Relaxed structures from a DFT study of CHCHCHCHCCH adsorbed on Hf/N-terminated HfN(100)

They can include metastable forms and reference structures, such as a clean host or a free molecule. Learned potentials proposed many of the starting structures, and made any amorphous part.

A slab (C6H5Hf40N40), relaxed in rev-vdW-DF2 with the first 40 atoms held:
91
Lattice="10.1277 0 0 0 10.1277 0 0 0 25" pbc="T T F"
N 0.01 0 6
Hf 5.074 0 6
N 3.048 1.013 6
Hf 8.112 1.013 6
Hf 1.023 2.026 6
N 6.087 2.026 6
Hf 4.061 3.038 6
N 9.125 3.038 6
N 2.035 4.051 6
Hf 7.099 4.051 6
Hf 0.01 5.064 6
N 5.074 5.064 6
Hf 3.048 6.077 6
N 8.112 6.077 6
N 1.023 7.089 6
Hf 6.087 7.089 6
N 4.061 8.102 6
Hf 9.125 8.102 6
Hf 2.035 9.115 6
N 7.099 9.115 6
Hf 0.01 0 8.265
N 5.074 0 8.265
Hf 3.048 1.013 8.265
N 8.112 1.013 8.265
N 1.023 2.026 8.265
Hf 6.087 2.026 8.265
N 4.061 3.038 8.265
Hf 9.125 3.038 8.265
Hf 2.035 4.051 8.265
N 7.099 4.051 8.265
N 0.01 5.064 8.265
Hf 5.074 5.064 8.265
N 3.048 6.077 8.265
Hf 8.112 6.077 8.265
Hf 1.023 7.089 8.265
N 6.087 7.089 8.265
Hf 4.061 8.102 8.265
N 9.125 8.102 8.265
N 2.035 9.115 8.265
Hf 7.099 9.115 8.265
Hf 8.103 1.006 10.527
Hf 1.018 2.038 10.54
Hf 4.059 3.029 10.523
Hf 7.121 4.067 10.529
Hf 0.002 5.094 10.54
Hf 3.035 6.107 10.516
Hf 6.1 7.096 10.481
Hf 9.129 8.075 10.521
Hf 2.043 9.088 10.513
Hf 5.076 10.096 10.533
N 3.05 0.996 10.563
N 6.084 2.021 10.574
N 9.125 3.046 10.565
N 2.037 4.07 10.565
N 5.071 5.063 10.572
N 8.113 6.078 10.605
N 1.022 7.09 10.577
N 4.063 8.1 10.599
N 7.106 9.11 10.613
N 0.011 10.119 10.579
N 6.058 7.051 12.592
Hf 0.006 0.013 12.71
Hf 3.046 1.018 12.704
Hf 6.087 2.018 12.719
Hf 9.13 3.051 12.718
Hf 2.046 4.036 12.71
Hf 5.069 5.069 12.707
N 9.197 8.121 12.722
N 2.023 9.147 12.746
N 10.122 5.07 12.839
N 3.05 6.052 12.774
N 5.072 10.123 12.842
N 8.108 1 12.861
N 1.022 2.027 12.869
N 4.067 3.037 12.854
N 7.099 4.063 12.853
Hf 1.044 7.1 12.917
Hf 4.082 8.072 12.936
Hf 7.093 9.055 12.856
Hf 8.05 6.149 12.973
C 7.495 7.454 14.813
H 4.897 6.266 15.187
C 1.252 7.219 15.22
C 4.965 7.364 15.157
H 8.349 8.012 15.246
C 6.27 7.95 15.296
C 2.469 7.619 15.389
C 3.739 8.105 15.42
H 3.865 9.161 15.703
H 6.272 8.89 15.881
H 0.603 6.864 16.028

A slab (C6H5Hf40N40), relaxed in rev-vdW-DF2 with the first 40 atoms held:
91
Lattice="10.1277 0 0 0 10.1277 0 0 0 25" pbc="T T F"
N 0.01 0 6
Hf 5.074 0 6
N 3.048 1.013 6
Hf 8.112 1.013 6
Hf 1.023 2.026 6
N 6.087 2.026 6
Hf 4.061 3.038 6
N 9.125 3.038 6
N 2.035 4.051 6
Hf 7.099 4.051 6
Hf 0.01 5.064 6
N 5.074 5.064 6
Hf 3.048 6.077 6
N 8.112 6.077 6
N 1.023 7.089 6
Hf 6.087 7.089 6
N 4.061 8.102 6
Hf 9.125 8.102 6
Hf 2.035 9.115 6
N 7.099 9.115 6
Hf 0.01 0 8.265
N 5.074 0 8.265
Hf 3.048 1.013 8.265
N 8.112 1.013 8.265
N 1.023 2.026 8.265
Hf 6.087 2.026 8.265
N 4.061 3.038 8.265
Hf 9.125 3.038 8.265
Hf 2.035 4.051 8.265
N 7.099 4.051 8.265
N 0.01 5.064 8.265
Hf 5.074 5.064 8.265
N 3.048 6.077 8.265
Hf 8.112 6.077 8.265
Hf 1.023 7.089 8.265
N 6.087 7.089 8.265
Hf 4.061 8.102 8.265
N 9.125 8.102 8.265
N 2.035 9.115 8.265
Hf 7.099 9.115 8.265
Hf 5.084 0.027 10.542
Hf 8.092 1.023 10.519
Hf 1.032 2.054 10.531
Hf 4.064 3.035 10.542
Hf 7.104 4.037 10.508
Hf 0.015 5.057 10.484
Hf 3.026 6.061 10.516
Hf 6.104 7.091 10.524
Hf 9.136 8.078 10.529
Hf 2.039 9.107 10.529
N 0.005 0.004 10.584
N 3.046 1.016 10.571
N 6.087 2.034 10.581
N 9.127 3.034 10.563
N 2.039 4.053 10.609
N 5.076 5.069 10.574
N 8.111 6.067 10.591
N 1.026 7.084 10.601
N 4.066 8.097 10.573
N 7.111 9.113 10.564
N 10.09 5.026 12.594
Hf 3.055 1.032 12.725
N 7.085 4.079 12.706
Hf 5.087 5.064 12.711
N 3.122 6.095 12.739
Hf 4.062 8.115 12.706
Hf 7.098 9.11 12.714
Hf 0.019 10.118 12.716
N 8.132 0.993 12.786
Hf 9.105 3.039 12.788
N 4.048 3.057 12.84
N 9.126 8.107 12.837
N 5.076 0.01 12.863
N 1.022 2.038 12.858
Hf 6.115 2.023 12.924
Hf 8.16 6.061 12.872
Hf 1.027 7.04 12.851
N 6.098 7.085 12.852
N 2.039 9.107 12.863
Hf 1.973 4.133 12.968
C 1.346 5.459 14.797
C 6.579 2.413 15.183
C 8.849 3.777 15.191
C 8.91 5.279 15.152
C 7.712 3.045 15.268
C 0.092 5.903 15.266
H 2.162 6.058 15.252
H 9.805 3.287 15.454
H 8.157 5.75 15.802
H 0.069 6.827 15.87
H 5.975 2.228 16.081

A slab (C6H5Hf40N40), relaxed in rev-vdW-DF2 with the first 40 atoms held:
91
Lattice="10.1277 0 0 0 10.1277 0 0 0 25" pbc="T T F"
N 0.01 0 6
Hf 5.074 0 6
N 3.048 1.013 6
Hf 8.112 1.013 6
Hf 1.023 2.026 6
N 6.087 2.026 6
Hf 4.061 3.038 6
N 9.125 3.038 6
N 2.035 4.051 6
Hf 7.099 4.051 6
Hf 0.01 5.064 6
N 5.074 5.064 6
Hf 3.048 6.077 6
N 8.112 6.077 6
N 1.023 7.089 6
Hf 6.087 7.089 6
N 4.061 8.102 6
Hf 9.125 8.102 6
Hf 2.035 9.115 6
N 7.099 9.115 6
Hf 0.01 0 8.265
N 5.074 0 8.265
Hf 3.048 1.013 8.265
N 8.112 1.013 8.265
N 1.023 2.026 8.265
Hf 6.087 2.026 8.265
N 4.061 3.038 8.265
Hf 9.125 3.038 8.265
Hf 2.035 4.051 8.265
N 7.099 4.051 8.265
N 0.01 5.064 8.265
Hf 5.074 5.064 8.265
N 3.048 6.077 8.265
Hf 8.112 6.077 8.265
Hf 1.023 7.089 8.265
N 6.087 7.089 8.265
Hf 4.061 8.102 8.265
N 9.125 8.102 8.265
N 2.035 9.115 8.265
Hf 7.099 9.115 8.265
Hf 8.099 1.002 10.533
Hf 1.013 2.02 10.521
Hf 4.071 3.057 10.52
Hf 7.09 4.087 10.528
Hf 10.119 5.065 10.514
Hf 3.088 6.092 10.514
Hf 6.087 7.085 10.516
Hf 9.09 8.098 10.511
Hf 2.059 9.104 10.537
Hf 5.074 10.094 10.524
N 3.052 1.016 10.57
N 6.086 2.029 10.579
N 9.107 3.039 10.552
N 2.039 4.063 10.555
N 5.074 5.07 10.602
N 8.117 6.077 10.568
N 1.016 7.086 10.571
N 4.064 8.102 10.627
N 7.096 9.115 10.607
N 0.009 10.115 10.564
Hf 0 0.013 12.706
N 5.047 0.07 12.744
Hf 3.033 1.012 12.709
Hf 6.085 2.042 12.716
Hf 9.131 3.035 12.698
Hf 2.014 4.033 12.685
N 2.962 6.056 12.701
Hf 1.018 7.089 12.705
N 6.134 7.068 12.694
N 4.058 3.052 12.845
N 7.091 4.051 12.842
N 0.024 5.058 12.794
N 9.145 8.121 12.757
N 8.095 0.999 12.854
N 1.018 2.019 12.865
Hf 5.073 5.111 12.927
Hf 8.136 6.07 12.889
N 2.045 9.099 12.855
Hf 7.056 9.072 12.887
Hf 4.123 8.056 12.97
C 4.49 6.243 14.854
C 5.524 8.591 15.136
H 3.575 5.752 15.243
C 8.298 6.19 15.194
C 7.668 7.297 15.341
C 6.985 8.472 15.289
C 4.554 7.533 15.383
H 5.175 9.576 15.468
H 7.503 9.371 15.653
H 8.539 5.469 15.979
H 3.731 7.867 16.038

A slab (C6H5Hf40N40), relaxed in rev-vdW-DF2 with the first 40 atoms held:
91
Lattice="10.1277 0 0 0 10.1277 0 0 0 25" pbc="T T F"
N 0.01 0 6
Hf 5.074 0 6
N 3.048 1.013 6
Hf 8.112 1.013 6
Hf 1.023 2.026 6
N 6.087 2.026 6
Hf 4.061 3.038 6
N 9.125 3.038 6
N 2.035 4.051 6
Hf 7.099 4.051 6
Hf 0.01 5.064 6
N 5.074 5.064 6
Hf 3.048 6.077 6
N 8.112 6.077 6
N 1.023 7.089 6
Hf 6.087 7.089 6
N 4.061 8.102 6
Hf 9.125 8.102 6
Hf 2.035 9.115 6
N 7.099 9.115 6
Hf 0.01 0 8.265
N 5.074 0 8.265
Hf 3.048 1.013 8.265
N 8.112 1.013 8.265
N 1.023 2.026 8.265
Hf 6.087 2.026 8.265
N 4.061 3.038 8.265
Hf 9.125 3.038 8.265
Hf 2.035 4.051 8.265
N 7.099 4.051 8.265
N 0.01 5.064 8.265
Hf 5.074 5.064 8.265
N 3.048 6.077 8.265
Hf 8.112 6.077 8.265
Hf 1.023 7.089 8.265
N 6.087 7.089 8.265
Hf 4.061 8.102 8.265
N 9.125 8.102 8.265
N 2.035 9.115 8.265
Hf 7.099 9.115 8.265
Hf 8.109 1.014 10.528
Hf 1.056 2.035 10.528
Hf 4.028 3.022 10.531
Hf 7.099 4.048 10.527
Hf 0.037 5.059 10.524
Hf 3.039 6.082 10.512
Hf 6.066 7.106 10.523
Hf 9.138 8.094 10.528
Hf 2.068 9.121 10.516
Hf 5.042 10.125 10.526
N 0.021 0.001 10.573
N 3.047 1.009 10.573
N 6.074 2.023 10.568
N 9.137 3.038 10.565
N 2.037 4.055 10.58
N 5.067 5.061 10.572
N 8.114 6.073 10.566
N 1.031 7.095 10.583
N 4.054 8.103 10.579
N 7.094 9.119 10.566
Hf 6.095 2.028 12.712
Hf 9.119 3.038 12.711
Hf 5.079 5.062 12.709
N 3.084 6.075 12.698
Hf 8.114 6.077 12.709
N 2.013 9.126 12.708
Hf 7.109 9.115 12.711
Hf 0.009 10.126 12.714
N 1.02 2.032 12.828
N 4.065 3.032 12.838
N 10.12 5.065 12.789
Hf 1.029 7.085 12.812
N 5.087 10.118 12.799
N 8.112 1.011 12.854
Hf 2.028 4.064 12.92
N 7.098 4.054 12.856
N 6.08 7.093 12.854
Hf 4.048 8.1 12.936
N 9.134 8.099 12.862
Hf 3.042 1.002 12.978
C 3.265 8.107 15.143
C 2.939 0.545 15.182
C 2.056 4.633 15.175
C 1.971 7.272 15.228
C 1.941 5.922 15.303
H 1.064 7.822 15.53
H 4.016 7.568 15.758
C 3.041 9.462 15.789
H 2.749 1.366 15.901
H 2.225 3.987 16.046
H 2.921 9.411 16.889

A slab (C6H5Hf40N40), relaxed in rev-vdW-DF2 with the first 40 atoms held:
91
Lattice="10.1277 0 0 0 10.1277 0 0 0 25" pbc="T T F"
N 0.01 0 6
Hf 5.074 0 6
N 3.048 1.013 6
Hf 8.112 1.013 6
Hf 1.023 2.026 6
N 6.087 2.026 6
Hf 4.061 3.038 6
N 9.125 3.038 6
N 2.035 4.051 6
Hf 7.099 4.051 6
Hf 0.01 5.064 6
N 5.074 5.064 6
Hf 3.048 6.077 6
N 8.112 6.077 6
N 1.023 7.089 6
Hf 6.087 7.089 6
N 4.061 8.102 6
Hf 9.125 8.102 6
Hf 2.035 9.115 6
N 7.099 9.115 6
Hf 0.01 0 8.265
N 5.074 0 8.265
Hf 3.048 1.013 8.265
N 8.112 1.013 8.265
N 1.023 2.026 8.265
Hf 6.087 2.026 8.265
N 4.061 3.038 8.265
Hf 9.125 3.038 8.265
Hf 2.035 4.051 8.265
N 7.099 4.051 8.265
N 0.01 5.064 8.265
Hf 5.074 5.064 8.265
N 3.048 6.077 8.265
Hf 8.112 6.077 8.265
Hf 1.023 7.089 8.265
N 6.087 7.089 8.265
Hf 4.061 8.102 8.265
N 9.125 8.102 8.265
N 2.035 9.115 8.265
Hf 7.099 9.115 8.265
Hf 8.082 1.005 10.518
Hf 1.017 2.026 10.513
Hf 4.093 3.05 10.499
Hf 7.074 4.044 10.52
Hf 0.021 5.081 10.523
Hf 3.077 6.093 10.541
Hf 6.064 7.095 10.534
Hf 9.105 8.117 10.542
Hf 2.054 9.093 10.526
Hf 5.088 10.114 10.502
N 0.01 0.002 10.571
N 3.052 1.018 10.565
N 6.086 2.023 10.61
N 9.114 3.042 10.566
N 2.053 4.05 10.56
N 5.075 5.067 10.584
N 8.104 6.076 10.579
N 1.026 7.096 10.562
N 4.067 8.106 10.609
N 7.098 9.111 10.626
N 5.017 0.044 12.664
Hf 3.039 1.029 12.696
N 4.012 3.042 12.69
Hf 9.14 3.045 12.697
Hf 2.022 4.057 12.699
Hf 8.123 6.081 12.715
N 6.117 7.017 12.741
Hf 1.034 7.085 12.716
Hf 0.013 10.125 12.712
N 8.17 1.024 12.751
N 1.021 2.027 12.849
N 7.128 4.037 12.771
Hf 6.075 1.976 12.934
Hf 5.073 5.021 12.903
N 0.01 5.071 12.86
N 3.065 6.094 12.859
N 9.106 8.109 12.858
N 2.036 9.118 12.852
Hf 7.024 9.153 12.924
Hf 4.104 8.154 12.954
C 5.356 8.54 14.864
C 6.345 0.802 15.128
C 5.188 1.701 15.224
C 5.136 4.355 15.169
H 4.203 1.211 15.341
C 5.233 3.06 15.263
H 5.606 7.552 15.297
C 6.264 9.486 15.355
H 7.273 1.247 15.51
H 7.055 9.128 16.035
H 5.126 4.986 16.07
